compound	symmetry	case	measured	theory	remark	result
hexagonal ReCo3	P6_3/mmc	with the lattice vectors of ReIr3	-	LDA+SOC	-	magnetic moment 0.4 μB/atom
Pb4HgO5	I4/m	-	-	PBEsol	-	crystal density 10.83 g/cm^3; cell parameter a 8.233 Å; c lattice constant 5.021 Å; average distance from the Pb site to its 6 nearest neighbors 2.629 Å
triclinic Zn3SnHg2S6	P1	uniaxially strained by -1.2% along [100]	-	PET-OMAD-S (machine-learned potential)	-	average volume per atom 23 Å^3/atom
K2NaLaF6	I4/m	-	-	HSE06	-	computed band gap Eg 8.2 eV
TaWTi2C4	C2/m	-	-	r2SCAN	-	mean density of states in a window of roughly ±0.2 eV centred on EF 0.331 states/eV per atom
tetragonal Re4Fe2PdNi3	P4mm	-	-	r2SCAN	-	magnetic moment 0.5 μB/atom
hexagonal Pd5Cu	P-62m	-	-	MACE-MPA-0 (machine-learned potential)	-	Hill-averaged shear modulus GH 43.82 GPa; VRH Young's modulus 119.2 GPa; elastic stiffness constant C11 204.3 GPa; elastic stiffness constant C12 128.1 GPa; elastic stiffness constant C13 90.88 GPa; elastic stiffness constant C33 246.8 GPa
tetragonal cadmium silicon phosphide	I-42d	-	-	HSE06	-	electron band mass 0.33 m_0
SrIn4Ge3	P4/mmm	-	-	HSE06	-	computed band gap Eg 0.0 eV
tetragonal Nb5Mo3	P4/mmm	uniaxially strained by -1.6% along [001]	-	PET-MAD-S 1.6 (machine-learned potential)	-	average volume per atom 17 Å^3/atom
α-molybdenum trioxide	-	(100) biaxial strain, ε = +1.6%	unstrained MoO3 (Pnma): band gap 2.9 eV (direct)	HSE06	-	computed band gap Eg 3.5 eV
tetragonal Mn3CoNi4	P4/mmm	(001) biaxial strain, ε = -1.5%	-	PBEsol	-	mean density of states in a window of roughly ±0.2 eV centred on EF 1.375 states/eV per atom; spin polarization P close to the Fermi level 7.80 %; maximum local spin moment 1.713 Bohr magnetons; average in-plane stress (tensile positive) -4.210 GPa
Ti3IrN	Pm-3m	-	-	PET-OMat-S (machine-learned potential)	without LO-TO splitting	highest Γ-point phonon frequency 643 cm⁻¹
orthorhombic VNiSi	Pnma	-	-	PBEsol+DMFT	-	largest long-lived d-shell local moment in the paramagnetic state 0.348 Bohr magnetons; largest instantaneous d-shell magnetic moment 1.924 Bohr magnetons; quasiparticle mass renormalization 1.359
orthorhombic Nb2MoO8	Cmm2	under 5 GPa	-	r2SCAN	-	cell parameter a 3.748 Å; lattice parameter b 20.47 Å; c lattice constant 3.898 Å; crystal density 4.551 g/cm^3; mean nearest-neighbour (NN) spacing 1.840 Å; minimum first-shell coordination distance d_min of Mo 1.712 Å
orthorhombic Ta2Mn3Al	Cmmm	with the lattice vectors of V2Mn3Al	-	PBEsol+DMFT	-	largest long-lived d-shell local moment in the paramagnetic state 0.730 Bohr magnetons; largest instantaneous d-shell magnetic moment 1.985 Bohr magnetons; quasiparticle mass renormalization 1.690